We ran PBEsol on r2SCAN+rVV10 geometries on ferroelectric orthorhombic (Pca2_1) Hf0.5Zr0.5O2(001) sandwiched between RuAl(110) electrodes under short-circuit conditions (8 cation planes thick, ordered alloy, CsCl-type RuAl strained to fit the film, abrupt single-domain model, polarization counted from cubic fluorite, with 1 O removed for each outermost cation at its top interface, polarized toward the top interface) (remark: not checked against measurements; includes any change in the interface's reconstruction) and found that its uncorrected energy cost of removing oxygen from the stoichiometric interface, with O2 at 0 K as reference is 3.95 eV per O removed.